Q: What does optB88-vdW//r2SCAN+rVV10 give for the reaction Hf(NO3)4 → HfN4O12* (with its ring open) at a full inhibitor layer of butanethiol (bound by BuSH → C4H9S* + ½ H2; 5.7 per nm²) on bare Ru(0001) (1.57 nm² cell) (remark: not checked against measurements; a product has no bond to the surface, and might desorb; the inhibitors move aside, over an unknown barrier)?
A: The reaction energy to the adsorbed products, relative to the separated reactants is -1.20 eV.

Task: estimate the HSE06 result for low-density amorphous InGaZnO4 (4.75 g/cm³) with one O atom replaced by F (on a threefold-coordinated O site with In neighbors at 2.11, 2.14 and 2.26 Å in the pristine host) (remark: a learned potential made the glass; not checked against measurements; one site in one model).
Answer: (+/−) CTL below the CBM -0.24 eV

Task: estimate the LAK on r2SCAN geometries result for a Zn atom (bonded to 3 O; to 4 O without the defect; 1.76 Å from the defect) at an O vacancy (charge 0; the missing O was bonded to 1 In and 3 Zn; nearest metals In at 1.6 Å, Zn at 1.8 Å, Zn at 2.3 Å, Zn at 2.4 Å and Ga at 3.6 Å) in amorphous In-Ga-Zn-O (In:Ga:Zn = 1:1:2) (remark: such values missed their lab check; a learned potential made the glass).
Answer: zinc-67 quadrupolar coupling C_Q 32.7 MHz

Task: estimate the r2SCAN+rVV10 result for a 6-atom Ta cluster on bare MgO(100) (unreacted with the surface) (remark: this method missed its lab check; the flat form isn't level).
Answer: energy of the heaped or upright form less the flat-lying form -1.91 eV

Task: estimate the r2SCAN-D4//ωB97X-D3(BJ) result for the gas-phase ion-pair formation e⁻ + BMe2(OCH2CF3) → BMe(OCH2CF3)⁺ + CH3⁻ + e⁻ (remark: not checked against measurements).
Answer: thermochemical reaction threshold ΔE(0 K) 10.46 eV

Q: What does ωB97X-D3(BJ) give for gaseous ZnMe(NHtBu) (name: (tert-butylamido)(methyl)zinc)?
A: The net atomic charge of zinc in the Hirshfeld scheme is 0.48 e, the Hirshfeld charge of the methyl ligand is -0.22 e and the Hirshfeld charge on the tert-butylamido ligand is -0.26 e.

Q: What does r2SCAN+rVV10//rev-vdW-DF2 give for loss of one O atom from adsorbed MoOBr2 to the surface, forming MoBr2* and O*, on Si-terminated Mo5Si3(110) (remark: the same calculation in rev-vdW-DF2 missed its lab check; the saddle has no imaginary mode on a rigid slab; the barrier may be too low, as DFT didn't follow the whole path)?
A: The intrinsic activation energy of the surface step, from the adsorbed reactant is 0.26 eV.

Q: What does r2SCAN+rVV10 give for single Ta atom on freestanding pristine monolayer 1T-TiS2 (remark: not checked against measurements; a trap on the path costs more to leave)?
A: The activation energy for penetration of the sheet from the site where it lands is 0.79 eV.